First-principles data

a Ga vacancy with added 3 H near the interface of amorphous Al2O3 on amorphous InGaZnO4 (0.4 Å into the amorphous InGaZnO4 from interface 1) was studied in TASK (remark: one site in one model; shallow levels aren't counted; includes a wider rearrangement of the stack), where its thermodynamically stable charge state with E_F at the valence band maximum of amorphous InGaZnO4 equals 4 e and its stable charge state with the Fermi level at the conduction band minimum of a-InGaZnO4 equals 0.00 e.
An In atom (bonded to 6 O at 2.14 to 2.25 Å) in amorphous In-Ga-Zn oxide (In:Ga:Zn = 3:1:2) (defect-free, quenched sample 3) was studied in HSE06 on r2SCAN geometries (remark: such values missed their lab check, which had only other elements; a learned potential made the glass), where its ¹¹⁵In quadrupolar coupling constant C_Q equals 178 MHz.
Within HISS, a sulfur-on-oxygen substitution in monoclinic HfO2 (on the O site with 3 Hf neighbours at a mean 2.08 Å, net spin 0 μB at charge +4 and 1 μB at charge +3, in a metastable form at charge +3) (remark: it has rearranged away from the named sites; the same atoms are lower as another defect; a lower electronic state was found; one charge is never the lowest (negative U); the host also self-traps holes; such barriers missed their lab check, and real ones can be far lower) is found to have an E_b,p (classical, CC diagram, q = +3 before capture) of 0.04 eV and an E_b (Marcus), hole capture, q = +3 of 0.00 eV.
t-phase Hf0.5Zr0.5O2 (P42/nmc) with 6.25% Sb (cation-site basis) and 1.56% compensating O vacancies (O-site basis) (stress-free, one quasi-random Hf15Zr15Sb2O63 cell) was studied in HSE06 on r2SCAN+rVV10 geometries (remark: not checked against measurements; the tetragonal cell is distorted, and is tetragonal only on average), where its computed band gap E_g (counting any defect levels) equals 4.1 eV.
Within r2SCAN, Ni at the coincidence interface of Cu(111) with N-terminated WC-type TaN(0001) (one solute atom per 0.66 nm², matched at 4:3 surface cells, rotated by 30°, TaN strained by -0.6% and -0.6%) (remark: this method missed its lab check; an idealized interface, with no sites tried inside the TaN; the fracture surfaces are metastable) is found to have a Rice-Wang change in work of separation per solute atom, solute on the Cu fracture surface (negative if embrittling) of 0.18 eV and a work of separation with solute minus that without, per area (solute on the Cu side of the fracture) of 0.04 J/m².
Within ωB97M-V/C-PCM//B3LYP-D4, Si-N hydrolysis in Si(NHSiH3)2F-NHSiH3 (SiN cluster model, aqueous, ethylenediamine-assisted) (3 further explicit waters, etchant at 1 mol/L, associative path) (remark: this method missed its lab check; the change with temperature is unreliable; ωB97M-V's Si-N barriers are far below those from measured etch rates) is found to have a common logarithm of the transition-state theory (TST) rate per bond per second in 1 molar etchant at 80 °C of 4.2.
Within LAK on r2SCAN geometries, an In atom (bonded to 5 O; 3.73 Å from the defect) at an O vacancy holding one H (charge -1; as H on metal; the missing O was bonded to 1 In, 1 Ga and 1 Zn; nearest metals Ga at 1.8 Å, Zn at 1.9 Å, In at 2.6 Å, Ga at 2.8 Å and Ga at 3.4 Å) in amorphous InGaZnO4 of low density (5.53 g/cm³) (remark: such values missed their lab check, which had only other elements; a learned potential made the glass; metals trap two of the electrons, and in HSE06 such forms are almost never as stable as charge +1) is found to have a ¹¹⁵In quadrupolar coupling constant C_Q of 172 MHz.
Within HSE06-D3(BJ) on r2SCAN+rVV10 geometries, a parallel bilayer of MoS2 in AbA BcB stacking (at +2% biaxial strain, sites lettered from the bottom, anions in capitals) (remark: not checked against measurements) is found to have a potential step ΔV (upper minus lower vacuum) of -55.5 mV.
one Cu atom filling a single Si vacancy 3.0 Å beneath the Co/Si-terminated (100) facet of CoSi was studied in rev-vdW-DF2 (remark: this method missed its lab check on pure metals; the clean slab may be magnetic), where its E_f(Cu_Si) with respect to solid Cu and Si equals 1.66 eV.
WCl5 adsorbed on Si(100)-(2×1) with one OH and one H per dimer, all OH on the same side of the row (coverage 0.85 per nm², intact) was studied in r2SCAN+rVV10 (remark: not checked against measurements), where its adsorbate binding energy E_b (more negative = stronger binding) equals -1.48 eV.
Within RPBE on r2SCAN geometries, interstitial B at the coherent twin boundary on (10-12) in Ru (P63/mmc) (remark: not checked against measurements; may be too low, as whole planes slid) is found to have a segregation energy for the most stable site in the planar fault, with negative values meaning binding of -0.887 eV.
the gas-phase formation of CH3B(CH3)SiH3 and CH4 from B(CH3)3 and SiH4 by silylation was studied in ωB97X-D3(BJ), where its length of the first reactant's boron–carbon bond undergoing reaction equals 1.58 angstrom, its Mayer's bond order for the reacting boron-carbon bond in the first-listed reactant equals 1.19, its q_Hirshfeld(B) in the first reactant equals 0.20 e, its R_H–Si (reacting bond in reactant 2) equals 1.48 angstrom and its H–Si Mayer bond order in the second reactant (reacting bond) equals 0.96.
isomerization of the cyclic adsorbate cyclo[CCCHCHCHCH]* to ring-opened CCHCHCHCHC* on Ir(111) was studied in RPBE//rev-vdW-DF2, where its E_TS − E_IS, with the adsorbed reactant as initial state equals 1.03 eV.
Within r2SCAN+rVV10//rev-vdW-DF2, SiI2OH* dissociation to SiI2* + OH* on Si-terminated MoSi2(112) (tetragonal phase) (remark: not checked against measurements; a pose with a barely broken bond is lower) is found to have a ΔE_r (each adsorbed species calculated separately) of -0.21 eV.
the gas-phase protolysis Ir(MeCp)(chd) + HCl → Ir(chd)Cl + MeCpH (MeCpH: 1-methylcyclopentadiene, chd: 1,3-cyclohexadiene) was studied in transition-state theory with Eckart tunneling on PW6B95-D3(BJ)//ωB97X-D3(BJ) (remark: the same calculation in ωB97M-V missed its lab check on rates), where its log10 k_HPL at 100 °C (k in cm³/molecule/s) equals -29.4, its log10 k_HPL at 200 °C (k in cm³/molecule/s) equals -26.0, its log10 k_HPL at 300 °C (k in cm³/molecule/s) equals -23.8 and its log10 k_HPL at 400 °C (k in cm³/molecule/s) equals -22.3.
The reaction [C2F3O2]* + Mo(CO)6 → [C2F3O2]Mo(CO)5* + CO at a full inhibitor layer of CF3COOH (bound by CF3COOH + OH* → C2O2F3* + H2O; 3.4 per nm²) on non-crystalline SiO2 with 4.1 surface OH groups per square nanometer (1.45 nm² cell, gas at 10 Pa) was studied in transition-state theory on ωB97M-V//r2SCAN+rVV10 (remark: not checked against measurements; an unconfirmed saddle; one patch of a glass that a learned potential made; the slab has a lower form; with estimated vibrations), where its log₁₀ of the net reaction rate per surface site (s⁻¹) at 150 °C, side reactions ignored equals -9.6, its log₁₀ of the net reaction rate per surface site (s⁻¹) at 250 °C, side reactions ignored equals -7.7 and its log₁₀ of the net reaction rate per surface site (s⁻¹) at 350 °C, side reactions ignored equals -6.4.